[DFT (r2SCAN)] Mg2Os2O7 [#98]: largest local moment = 0.98 Bohr magnetons, spontaneous magnetization = 0.00 T, energy by which FM order is favored over the best competing order = -193 meV per magnetic atom
[DFT (r2SCAN)] Mn2NiGa [P4/nmm]: G = 58 GPa, Young's modulus (Y) = 150 GPa
[DFT (r2SCAN)] VCoP2 [P-3m1], no spin: density ρ = 5.67 g cm⁻³, energy of cohesion = 4.71 eV per atom, DOS at E_F = 0.60 per eV per atom
[hybrid DFT (HSE06)] NH4CrCl3 [#14]: calculated minimum direct band gap = 3.71 eV
[r²SCAN+rVV10] AuTaSe [#12]: density ρ = 13.21 g cm⁻³, formation energy ΔE_cp relative to the most competing phases = 60 meV/atom, energy of cohesion = 5.42 eV per atom, DOS at E_F = 0.39 per eV per atom
[DFT (r2SCAN)] Ta2Mo2C3 [#139]: volume per atom = 11.8 A^3/atom
[derived from diffusion Monte Carlo on cohesion (with LDA's fixed nodes) and from the RPA on formation and cohesion (on r²SCAN's orbitals)] sinoite (Si2ON2): RPA underestimate of E_coh = 0.27 eV per atom
[DFT (r2SCAN)] Sm2Au10Al13 [#119]: formation energy per atom = -0.57 eV per atom
[r²SCAN+rVV10] GaSn3As5 [P3m1]: density ρ = 6.36 g cm⁻³, formation energy ΔE_cp relative to the most competing phases = 21 meV/atom, energy of cohesion = 3.33 eV per atom, DOS at E_F = 0.23 per eV per atom
[DFT (r2SCAN)] CrFe2NiB4 [#51]: volume per atom = 8.1 A^3/atom
[DFT (r2SCAN)] Sc2WN4 [R-3]: volume per atom = 14.6 A^3/atom
[DFT (r2SCAN)] Co2Ni4Si3 [#62]: G = 97.2 GPa, Young's modulus (Y) = 255 GPa
[r²SCAN+rVV10] Co2NbTe6 [P-3m1] (remark: the magnetic order is undecided): largest local moment = 0.59 Bohr magnetons, spontaneous magnetization = 0.00 T, absolute DOS spin polarization at E_F = 3 %, energy by which FM order is favored over the best competing order = -1 meV per magnetic atom
[LAK] antifluorite Rb2Se [Fm-3m]: formation energy per atom = -1.25 eV per atom
[r²SCAN+rVV10] NiHf2GeTe5 [#160]: formation energy per atom = -0.68 eV per atom
[r²SCAN+U] Ni-lizardite (Ni3Si2O5(OH)4): B_0 = 72 GPa
[DFT (r2SCAN)] NaAl(SeO4)2 [#12]: G = 35 GPa, Young's modulus (Y) = 85 GPa
[r²SCAN+rVV10] MgCdAs8 [P-1], (100) surface: surface energy σ = 0.64 J m-2
[DFT (r2SCAN)] RaCdO2 [#140]: formation energy per atom = -1.84 eV per atom
[DFT (r2SCAN)] Ti2VZn [#131]: largest local moment = 1.77 Bohr magnetons, spontaneous magnetization = 0.00 T, absolute DOS spin polarization at E_F = 0.00 %, energy by which FM order is favored over the best competing order = -160 meV per magnetic atom
[r²SCAN+rVV10] SrPb3OSe3 [#123]: formation energy per atom = -1.01 eV per atom
[r²SCAN+rVV10] ZrO2(CO2) [#5]: formation energy per atom = -2.55 eV per atom
[r²SCAN+rVV10] PdSeO3 [#11]: G = 14 GPa, Young's modulus (Y) = 36 GPa
[r²SCAN+rVV10] Ni2GaAs [#31]: calculated energy gap = 0.00 eV